DFT results

Calculations on a pair made of a substitutional B impurity at the Al site and a substitutional Ge impurity at the Al site in AlN (charge -1, atom: B with 3 N at 1.39 to 1.57 Å, part of the defect) with r2SCAN yield a net Bader charge on B in the ground state of 2.15 e.
With r2SCAN, we obtain for a pair made of a B antisite on the N site and a substitutional O impurity at the N site in hexagonal BN (at the experimental lattice parameters, charge state -1) a net Bader charge of one boron atom located 0.8 Å from the centre of the defect of 0.78 e, a net Bader charge of one boron atom located 1.3 Å from the centre of the defect of 0.79 e, a net Bader charge of one boron atom located 2.0 Å from the center of the defect, for the lower-valued of 2 kinds of site there of 0.96 e, a net Bader charge of one boron atom located 2.0 Å from the center of the defect, for the higher-valued of 2 kinds of site there of 2.25 e, a N Bader charge averaged over 2 atoms located 2.2 Å from the center of the defect of -2.23 e and a QTAIM charge on one B atom 2.7 Å away from the defect center (3rd highest of the 3 different values there) of 1.01 e.
Calculations on an interstitial B atom in cubic ScAl (Pm-3m, No. 221) (B at its preferred site, with 2 Al and 4 Sc in its coordination shell) with r2SCAN yield a q_Bader(B) of -2.81 e and a QTAIM atomic basin volume of B of 19.0 Å³.
Calculations on B_Ta substitutional defect in amorphous Ru37Ta37N26 (mean value over the sites sampled) with r2SCAN (remark: a learned potential made the glass) yield a QTAIM charge of B of 0.50 e, a Bader region volume of the B atom of 7.3 Å³, a B magmom of 0 μB and a dNN of B of 1.71 angstrom.